{"formula": "InGa3O6", "sg": "R32", "xc": "HSE06@PBE", "calculated band gap [eV]": 3.77, "measured": "(In0.25Ga0.75)2O3 (alloy): band gap 4.55 eV (PLD film)"}
{"formula": "CdZnTe2", "sg": "Cm", "case": "+3% equibiaxial strain in (001)", "xc": "optB88-vdW", "calculated band gap [eV]": 0.71}
{"formula": "TiWO5", "sg": "I4mm", "xc": "GW (G0W0@PBEsol)", "calculated band gap [eV]": 2.02}
{"formula": "HfZrSi2O8", "sg": "P2", "xc": "r2SCAN", "calculated band gap [eV]": 4.24}